| Formula | Symmetry | System | Method | Remark | Result |
|---|---|---|---|---|---|
| ordered Hf$_{1.5}$Zr$_{0.5}$Ni$_2$GaSb | C2, no. 5 | -2.4% [001] uniaxial strain | DFT (r2SCAN) | - | E$_{strained}$ − E$_{unstrained}$ 7.718 meV/atom; uniaxial stress (+ tensile, − compressive) -5.841 GPa |
| AlAgPdHf | P4$_2$/mmc, no. 131 | - | optB86b-vdW | doubtful: it includes the strain energy of another functional's geometry | total energy with respect to the F$\bar{4}$3m-ordered phase 7.626 meV/atom |
| InZn$_2$Y | Cmcm, no. 63 | - | DFT (r2SCAN) | - | density of states N(E) averaged over approximately E$_F$ ± 0.2 eV 0.313 states/eV per atom |
| CoMoNb | P2/m, no. 10 | - | DFT (PBEsol) | - | V/N 14.3 Å3/atom |
| CsSe$_3$Cl | R3m, no. 160 | - | DFT (PBEsol) | - | ρ$_{calc}$ 3.216 g/cm3; mean distance to the closest neighbouring atom 2.667 angstrom; lattice parameter a 7.286 angstrom; c 13.65 angstrom; average distance from the Se site to its first coordination shell 2.419 angstrom |
| VNb$_3$Se$_8$ | P$\bar{6}$m2, no. 187 | - | SCAN+rVV10 | doubtful: a missing or small moment may come from starting with too little spin, or none | density of states N(E) averaged over approximately E$_F$ ± 0.4 eV 0.598 states/eV per atom; spin polarization near the Fermi level 4.60 % |
| cubic perovskite KYbF3 | Pm-3m | - | r2SCAN+rVV10 | doubtful | harmonic mean of the directional hole effective masses 1.209 m_e |
| CrCu2ZnN | P4/mmm | - | DFT (PBEsol) | - | magnetization M 0.26 μB/atom |
| Al$_2$TaTi$_3$C$_2$ | P$\bar{3}$m1, no. 164 | - | vdW-DF2 | - | formation enthalpy -0.68 eV atom⁻¹ |
| RhCa$_2$ | Pnma, no. 62 | - | OFR2 | - | density of states N(E) averaged over approximately E$_F$ ± 0.4 eV 0.500 states/eV per atom |
| ZnSr$_2$Ba$_3$O$_6$ | C2, no. 5 | - | MACE-MPA-0+D3(BJ) (machine-learned potential) | - | V/N 18.4 Å3/atom |
| NiZrSi$_2$ | Pmn2$_1$, no. 31 | - | BEEF-vdW | - | formation enthalpy -0.62 eV atom⁻¹ |
| MgCd2ZnSe4 | P-42m | - | DFT (PBEsol) | - | frequency of the lowest Γ-point optical mode (negative values denote imaginary frequencies) 41.42 cm-1 |
| TmCsS$_2$ | R$\bar{3}$m, no. 166 | (0001)-plane biaxial strain: +2%, cell clamped out of plane | DFT (PBEsol) | - | magnetization M 0.50 μB/atom |
| C10H2CuF12O4 | P-1 | at 4 GPa | rVV10 | without LO-TO splitting | highest Γ-point phonon frequency 3238 cm-1 |
| ordered GaTe$_{0.5}$Se$_{0.25}$S$_{0.25}$ | R3m, no. 160 | - | HSE06+D3(BJ) | - | incompressibility 36 GPa |